HSE06 predicts that Ni<sub>2</sub>Ta<sub>3</sub> (I4/mmm) has a bulk modulus of 217 GPa. rVV10 predicts that ordered YAl<sub>0.5</sub>In<sub>0.5</sub>I<sub>4</sub> (P-1) has a bulk modulus of 14 GPa.